Computed values

* alpha-quartz SiO2 [P3221], Ge on Si's site next to interstitial O, charge 0, C1 symmetry, local vibrational mode: the only one, an asymmetric O-O-Si stretch, in a phonon gap: HSE06 at r2SCAN's lattice (remark: its lab check passed, but had no case like this) ω_harm 1053 1/cm
* silicon (001) (clean, 2x1 reconstruction), band of the umbrella of SiH3 bonded to Sn (one mode per cell) at the reacting site after the step SiH4(g) → SiH3* + H* (at the two atoms of one dimer (bare Si and bare Sn)), 2.4 nm² surface cell: GGA-PBEsol (remark: the product may have lower forms) harmonic vibrational wavenumber ν̃ 786 1/cm